Calculated properties

| Crystal | Space group | Functional | Result |
|---|---|---|---|
| Tl$_{2}$I$_{3}$Br | #11 | r2SCAN+rVV10 | static dielectric constant 28.6 |
| RbPt$_{2}$Se$_{3}$ | #166 | r2SCAN, of the electrons alone | birefringence 1.189; refractive index 2.944 |